V_O in an o-phase Hf0.5Zr0.5O2 MIM capacitor (TiN(111) electrodes, 5.6 added O per nm²) (4.1 Å from the electrode's outer plane at interface 1, in the orthorhombic Hf0.5Zr0.5O2, at a site bonded to 2 Hf + 2 Zr, 6.3×10¹³ per cm²) was studied in r2SCAN (remark: one site in one model; not checked against measurements), where its defect formation energy at the electrode Fermi level, referenced to O2 molecules equals 6.12 eV, its O scavenging energy, site to electrode interstitial (negative if favorable) equals 7.25 eV, its energy cost of moving oxygen from this site into an existing nitrogen vacancy in the electrode (negative when favourable) equals 1.19 eV and its energy to move O from this site to the nearer interface (negative if favorable) equals 1.50 eV.

N on O's site in a stack of amorphous SiO2 between Ru(0001) electrodes with 1.1 more O per nm² (9.7 Å from the electrode's outer plane at interface 1, in the amorphous SiO2, at a site bonded to 2 Si, 10.5×10¹³ per cm²) was studied in LAK (remark: one site in one model; includes a wider rearrangement of the stack; a lone defect's would differ; not checked against measurements), where its defect formation energy for electrons exchanged with the electrode Fermi level, with respect to N2 and O2 molecules equals 4.77 eV.

Within LAK, interstitial O in a TiN(001)/m-HfO2(010)/TiN(001) stack with an excess of 3.7 O per nm² (2.3 Å inside the electrode from interface 1, 9.4×10¹³ per cm²) (remark: one site in one model; the defect moves or rebonds away from this site; not checked against measurements) is found to have a defect formation energy at the electrode Fermi level, referenced to O2 molecules of 1.27 eV.

oxygen vacancy in Mo(110)/a-Al2O3/Mo(110) stack (5.7 Å from the electrode's outer plane at interface 2, in the amorphous Al2O3, at a site bonded to 2 Al, 8.9×10¹³ per cm²) was studied in LAK (remark: one site in one model; includes a wider rearrangement of the stack; not checked against measurements), where its defect formation energy at the electrode Fermi level, referenced to O2 molecules equals 5.82 eV, its O scavenging energy, site to electrode interstitial (negative if favorable) equals 5.14 eV and its energy to move O from this site to the nearer interface (negative if favorable) equals 1.99 eV.

Within r2SCAN, N_i in an a-SiO2 stack between TaN(001) electrodes with 4.0 O/nm² in excess (2.0 Å from the electrode's outer plane at interface 1, 8.0×10¹³ per cm²) (remark: one site in one model; includes a wider rearrangement of the stack; not checked against measurements) is found to have a defect formation energy at the electrode Fermi level, referenced to N2 molecules of -0.51 eV.

Within HSE06, H_O in the TaN(001)/a-HfO2/TaN(001) stack with 4.8 excess O per nm² (1.9 Å from the electrode's outer plane at interface 1, at a site bonded to 2 Hf + 1 Ta, 8.0×10¹³ per cm²) (remark: one site in one model; the defect moves or rebonds away from this site; not checked against measurements) is found to have a defect formation energy for electrons exchanged with the electrode Fermi level, with respect to H2 and O2 molecules of 3.67 eV.

Within r2SCAN, Cl_C in the Ti3AlC(001)–m-HfO2(001)–Ti3AlC(001) capacitor stack (0.8 Å inside the electrode from interface 1, at a site bonded to 6 Ti, 7.5×10¹³ per cm²) (remark: one site in one model; the defect moves or rebonds away from this site; includes a wider rearrangement of the stack; far spins add noise; not checked against measurements) is found to have a formation energy at the electrode's Fermi level (against Cl2 molecules and graphite) of 1.40 eV.

N_O in the TiN(001)/a-SiO2/TiN(001) stack with 1.7 excess O per nm² (1.9 Å from the electrode's outer plane at interface 1, at a site bonded to 2 Si + 1 Ti, 8.6×10¹³ per cm²) was studied in HSE06 (remark: one site in one model; not checked against measurements), where its defect formation energy for electrons exchanged with the electrode Fermi level, with respect to N2 and O2 molecules equals 2.83 eV.

Within r2SCAN, the N_O substitution in the W(110)/amorphous HfO2/W(110) sandwich containing 6.2 extra O per nm² (9.4 Å from the electrode's outer plane at interface 1, in the amorphous HfO2, at a site bonded to 4 Hf, 8.8×10¹³ per cm²) (remark: one site in one model; includes a wider rearrangement of the stack; not checked against measurements) is found to have a defect formation energy for electrons exchanged with the electrode Fermi level, with respect to N2 and O2 molecules of 2.69 eV.

Within HSE06, C_O in the TiN(001)/a-Al2O3/TiN(001) stack with 5.2 excess O per nm² (2.0 Å from the electrode's outer plane at interface 1, at a site bonded to 2 Al + 1 Ti, 8.6×10¹³ per cm²) (remark: one site in one model; not checked against measurements) is found to have a formation energy at the electrode Fermi level, referenced to graphite and molecular O2 of 7.86 eV.

Within HSE06, H in place of O in a stack of (010) monoclinic HfO2 between (111) Pt electrodes (1.7 Å from the electrode's outer plane at interface 1, at a site bonded to 2 Hf + 1 Pt, 9.4×10¹³ per cm²) (remark: one site in one model; run without spin; not checked against measurements) is found to have a defect formation energy for electrons exchanged with the electrode Fermi level, with respect to H2 and O2 molecules of 1.90 eV.

interstitial O in a stack of amorphous ZrO2 between TiN(001) electrodes with 5.2 more O per nm² (1.7 Å from the electrode's outer plane at interface 2, 8.6×10¹³ per cm²) was studied in r2SCAN (remark: one site in one model; includes a wider rearrangement of the stack; not checked against measurements), where its defect formation energy at the electrode Fermi level, referenced to O2 molecules equals -1.63 eV.

Within PBEsol, interstitial F in a stack of orthorhombic Hf0.5Zr0.5O2 between W(001) electrodes with 6.0 more O per nm² (2.5 Å from the electrode's outer plane at interface 1, 7.5×10¹³ per cm²) (remark: one site in one model; the defect moves or rebonds away from this site; includes a wider rearrangement of the stack; not checked against measurements) is found to have a defect formation energy at the electrode Fermi level, referenced to F2 molecules of -4.92 eV.

Within HSE06, interstitial H in a stack of amorphous Al2O3 between W(110) electrodes with 6.2 more O per nm² (1.2 Å from the electrode's outer plane at interface 1, 8.8×10¹³ per cm²) (remark: one site in one model; not checked against measurements) is found to have a defect formation energy at the electrode Fermi level, referenced to H2 molecules of -0.61 eV.

interstitial O in a stack of amorphous HfO2 and amorphous SiO2 between TiN(001) electrodes with 1.7 more O per nm² (2.0 Å from the electrode's outer plane at interface 1 (with the amorphous HfO2), 8.6×10¹³ per cm²) was studied in PBEsol (remark: one site in one model; the defect moves or rebonds away from this site; includes a wider rearrangement of the stack; not checked against measurements), where its defect formation energy at the electrode Fermi level, referenced to O2 molecules equals -4.09 eV.

an O vacancy in a stack of amorphous Al2O3 between TaN(001) electrodes with 4.8 more O per nm² (2.0 Å from the electrode's outer plane at interface 1, at a site bonded to 2 Al + 1 Ta, 8.0×10¹³ per cm²) was studied in PBEsol (remark: one site in one model; includes another atom's leaving its site; includes a wider rearrangement of the stack; not checked against measurements), where its defect formation energy at the electrode Fermi level, referenced to O2 molecules equals 5.08 eV, its O scavenging energy, site to electrode interstitial (negative if favorable) equals 4.84 eV and its energy to move O from this site to the nearer interface (negative if favorable) equals 2.39 eV.